formula & space group & system & method & remark & CBM depth below vacuum [eV] \\
\hline
ordered InAs$_{0.6}$Sb$_{0.4}$ (100) & I$\bar{4}$m2 & thickness t = 6.7 Å & DFT-r2SCAN & - & 4.39 \\
argutite (GeO$_{2}$) & - & (001) facet, thickness t = 11.6 Å & HSE06@PBE & - & 5.90 \\
Bi$_{2}$Sb$_{2}$STe$_{5}$ (010) & Cm & thickness t = 4.3 Å & DFT-PBEsol & - & 3.54 \\
SnGe$_{3}$S$_{2}$Se$_{6}$ & - & 2D sheet & PBEsol+D3 & doubtful & 5.39 \\